Computed values

formula	system	functional	remark	defect level (+5/+4) above EV of a-InGaZnO4 [eV]
C_O-F complex near the a-Al2O3/a-InGaZnO4 interface	at a depth of 2.8 Å in amorphous InGaZnO4 from interface 1	TASK	one site in one model; one charge is only metastable; the glass itself may hold the carrier; includes a wider rearrangement of the stack; an unsure charge correction; the same calculation in HSE06 missed its lab check	2.50